DFT results

r2SCAN+rVV10 gives ZrCl4 adsorbed on bare Cu(100) (coverage 0.99 per nm², intact) a shortest Zr(adsorbate)-Cu(surface) bond length of 2.42 Å, a shortest Cl(adsorbate)-Cu(surface) bond length of 2.39 Å and a largest Δr(Zr–Cl) upon adsorption of 0.162 Å.